1. melt-quenched amorphous InGaZnO4 (quench rate 3 K/ps), Ga atom (bonded to 4 O; 2.73 Å from the defect) at interstitial H (charge +1; as a hydroxyl; nearest metals In at 2.5 Å, In at 2.7 Å, In at 2.7 Å, Zn at 2.7 Å and Ga at 2.7 Å): r2SCAN meta-GGA (remark: such values missed their lab check; a learned potential made the glass) nuclear quadrupole coupling constant C_Q of ⁷¹Ga 13.5 MHz, ηQ 0.09